ordered Mg2Si0.25Sn0.75 (No. 221), (1 1 1) surface plane, 11.5 Å thick
functional: OFR2
calculated smallest valence-to-conduction band gap at the same k-point: 0.416 eV

ScMnAl (No. 74), neutral manganese on the aluminum site, relative to the pure elements, supercell of 36 atoms
functional: MACE-MPA-0 (machine-learned potential)
formation energy: 0.6 eV

β-gallium selenide, iron-for-selenium substitution, on 1 of 16 sublattice sites
functional: rVV10
remark: doubtful
net spin magnetisation per cell: 2.011 Bohr magnetons

CePd2In (No. 194)
functional: GGA-PBEsol
magnetic moment per atom: 0.1 μ_B/atom

geikielite (magnesium titanate), copper-for-titanium substitution, dopant: Cu, 25%
functional: r²SCAN
net spin magnetisation per cell: 1 Bohr magnetons
maximum local spin moment: 0.561 Bohr magnetons

Sr2Ag2PBi (P3m1), (11-20) surface, 4.6 Å film
functional: HSE
calculated smallest valence-to-conduction band gap at the same k-point: 1.133 eV

ZnMoO4 (P2/c), Br substituting for O (2-fold site), 1 in 16
functional: r²SCAN
remark: doubtful: it relaxed to a cell whose proportions differ from the given one's by over 8%
net spin magnetisation per cell: 1 Bohr magnetons
maximum local spin moment: 0.479 Bohr magnetons

Ba4N2FBr (R-3m), C substituting for N, 1 in 8
functional: HSE
energy of substitution: 3.5 eV

Pb2Sn2Te3Se (No. 8)
functional: PBE0
calculated electronic band gap: 1.3 eV

delta′-dititanium nitride (No. 141), silicon-for-titanium substitution, dopant: Si, 12.5%
functional: HSE
electronic density of states near the Fermi level (within about 0.4 eV): 0.323 states/eV per atom

Ba5Ag (No. 123), (1 1 0) surface plane, 5.9 Å thick
functional: r2SCAN+SOC
electronic density of states near the Fermi level (within about 0.2 eV): 1.294 states/eV per atom

AgCuTl2Cl6 (No. 139), (1 0 0) surface plane, 13.7 Å thick
functional: GGA-PBEsol
electronic density of states near the Fermi level (within about 0.2 eV): 0.232 states/eV per atom

KUF6 (No. 148), (11-20) surface plane, 7.7 Å thick
functional: HSE
EA: 4.5 eV

h-ditungsten trinitride, fluorine-for-nitrogen substitution (3-fold site), on 1 of 24 sublattice sites
functional: HSE06+D3(BJ)
electronic density of states near the Fermi level (within about 0.4 eV): 0.220 states/eV per atom

Ba3MgO (No. 221), zinc-for-magnesium substitution, on 1 of 8 sublattice sites
functional: vdW-DF3-opt1
remark: doubtful: it includes the strain energy of another functional's geometry
energy of substitution: 0.0 eV

MgLaNi2As2 (No. 164)
functional: GGA-PBEsol
bulk elastic modulus: 112 GPa

TiMoSn (No. 139)
functional: SevenNet-0 (machine-learned potential)
remark: without LO-TO splitting
highest phonon wavenumber at q = 0 (without LO–TO splitting): 214 cm^-1

Mg12PdIn3 (No. 123)
functional: rMS-RPBEl
electronic density of states near the Fermi level (within about 0.4 eV): 0.404 states/eV per atom

MnAs2F12, neutral fluorine vacancy defect (site 2 of 6) in a sheet, 45-atom supercell
functional: r²SCAN
net spin magnetisation per cell: 14 Bohr magnetons
maximum local spin moment: 4.601 Bohr magnetons

Ti6C3N2 (No. 12)
functional: GGA-PBEsol
ΔEf: -1.4 eV per atom

MgNi6Ge6 (No. 191), (10-11) surface plane, 11.4 Å thick
functional: r2SCAN+rVV10
vacuum work function: 3.9 eV

Fe2AlSi (No. 221)
functional: PBEsol+DMFT
largest screened d-shell local moment in the paramagnetic phase: 0.197 Bohr magnetons
highest instantaneous on-site magnetic moment of the d electrons: 1.589 Bohr magnetons

BaMnN3 (No. 63), (1 0 0) surface plane, 8.3 Å thick
functional: HSE
electronic density of states near the Fermi level (within about 0.2 eV): 0.282 states/eV per atom

Sr2Cu3Al6 (No. 189)
functional: r²SCAN
ΔEf: -0.2 eV per atom